## Hf2ZrCo (Cmc2_1)
LDA results
remark: doubtful: it includes the strain energy of another functional's geometry
E_mix (ref. Zr3Co and Hf3Co, both Cmcm): 2.143 meV per atom